According to r2SCAN, an In atom (with a share of the trapped electrons; neighbours O at 2.14, 2.17, 2.19 and 2.54 Å; nearest metal Ga at 2.62 Å; 1.91 Å from the defect) at an O vacancy (charge 0; the missing O was bonded to 2 In and 1 Ga; nearest metals Ga at 1.9 Å, In at 1.9 Å, In at 2.4 Å, Zn at 3.3 Å and Zn at 3.4 Å) in amorphous InGaZnO4 of low density (4.75 g/cm³) (remark: such values missed their lab check, which had only other elements; a learned potential made the glass; the structure isn't a minimum in HSE06; the sign means little, as η is near 1) has a quadrupole coupling C_Q of ¹¹⁵In of 235 MHz and a field-gradient asymmetry η of 0.95.